When In2 Ti3 Zn1 (space group P4/mmm, tetragonal) is calculated with GGA-PBEsol, the V/N is 17.2 Å3/atom.